Simulation summary

Q: What does r2SCAN give for WGaSe4 (space group C2/m, no. 12)?
A: The avg. distance from Ga to its 5 NNs is 2.513 Å.